crystal & space group & system & method & result \\
\hline
Nb$_3$V$_8$Ru & R3m & point defect Ta$_{\mathrm{Nb}}$ (next to 3 Nb, 1 Ru and 12 V), 11.1% Ta doping & optB88-vdW & density of states within about 0.4 eV of the Fermi level 0.965 states/eV per atom \\
Ba2AuO4 & I4/mmm & - & DFT-PBEsol & formation energy -1.72 eV/atom \\
InSn$_3$Bi (010) & P2$_1$/m & 8.0-Å-thick slab & HISS+SOC & computed band gap 0.00 eV \\
NiVO$_4$ (110) & C2/m & 10.5-Å-thick slab & CHGNet 0.3.0 (machine-learned potential) & surface energy 0.30 J/m2 \\